Calculated properties

Hg3ZnSeTe3 (space group Cm) was studied in DFT (r2SCAN), where its density equals 7.294 g/cm³, its mean distance to the nearest neighbour equals 2.668 Å, its lattice constant a equals 14.92 Å, its lattice constant b equals 4.497 Å, its lattice constant c equals 7.773 Å and its β of the conventional cell equals 99.79 °.